When the reaction Al-O + H2 → Al-H + H-O of one molecule with one Al-O bond in glassy LaAlO₃ (at one 1.81 Å bond picked as typical, with the attacked Al bonded to 5 O, and the leaving O to 2 Al and 1 La at angles of 114° and 125° to the bond) is calculated with transition-state theory on r2SCAN+rVV10 (remark: not checked against measurements; a learned potential made the glass; other bonds change too; the search is unsure in glasses with a metal; the attacked bond doesn't fully break; no tunnelling or back reaction), the log10 of the reaction rate per bond in s⁻¹ at 400 °C, in equilibrium with the gas at 1 bar is -12.6 and the log10 of the reaction rate per bond in s⁻¹ at 900 °C, in equilibrium with the gas at 1 bar is -4.5.